Calculated properties

When tetragonal Cr3GaN (chromium gallium nitride) (space group P-4m2) is calculated with DFT-r2SCAN, the V/N is 13 A^3/atom.
We ran DFT-r2SCAN on hexagonal Ca-Ag-Zn compound CaAg2Zn3 (space group P6/mmm) and found that its B0 is 76 GPa.